- amorphous InGaZnO4 of low density (5.53 g/cm³), O atom (of those within 4 Å) whose 1s level changes most at interstitial H (charge -1): DFT (r2SCAN) (remark: such values missed their lab check; a learned potential made the glass; some sites include a lasting rearrangement of the glass; most sites probably have a lower form) size of the quadrupole coupling C_Q of ¹⁷O (mean over the 4 sites where it's bonded to 2 In, 1 Ga and 1 Zn) 2.87 MHz